According to r2SCAN+rVV10, the reaction [C2F3O2]* + HfCp(NMe2)3 → NMe2* + [C2F3O2]Hf(C5H5)(NMe2)2* (HfCp(NMe2)3 = (cyclopentadienyl)tris(dimethylamido)hafnium) at a full inhibitor layer of CF3COOH (bound by CF3COOH → C2O2F3* + ½ H2; 6.3 per nm²) on bare Ru(0001) surface (in-plane cell area 1.57 nm²) (remark: not checked against measurements; a surface atom is drawn up, over an unknown barrier; from a constrained structure, not a true saddle) has a transition-state energy (relative to the separated reactants) of 7.08 eV.